Calculated properties

Calculations on a Ga vacancy near the interface of Al2O3 on GaN(0001) (3.4 Å into the GaN from interface 1, the Ga face, (0001), of GaN against Al2O3, at a site bonded to 4 N) with DFT-HSE06 (remark: one site in one model; a metastable level; the defect moves or rebonds away from this site; includes a wider rearrangement of the stack; this method missed its lab check) yield an E(+1/0) − E_V, with E_V of GaN of 1.39 eV, a trap level (+1/0) below E_C of GaN of 1.82 eV, an ε(+1/0) − E_VBM, a-Al₂O₃ of 1.78 eV and a (+1/0) charge transition level below the CBM of amorphous Al₂O₃ of 3.66 eV.
With HISS, we obtain for V_N near the SiO₂/GaN(1-100) interface (depth 6.2 Å in GaN from interface 2, 4 Ga nearest neighbours) (remark: one site in one model; the same calculation in HSE06 missed its lab check) an E(+3/+1) − E_V, with E_V of GaN of 0.73 eV, an E(+1/0) − E_V, with E_V of GaN of 3.51 eV and an E(0/-1) − E_V, with E_V of GaN of 3.63 eV.